Calculated properties

With r2SCANh+SOC, we obtain for Pb3MgSe2Te2 in R3m a cell volume per atom of 30.2 Å3/atom.
With DFT (PBEsol), we obtain for Co2RhNi3Mg6 in Immm (biaxial ε_∥ = +2%, (001) plane) a cell volume per atom of 14.0 Å3/atom.
With DFT (PBEsol), we obtain for BaCuZn3 in I4mm a cell volume per atom of 20.2 Å3/atom.
With hybrid DFT (HSE06), we obtain for C2GeSi9 in P3m1 a cell volume per atom of 16.9 Å3/atom.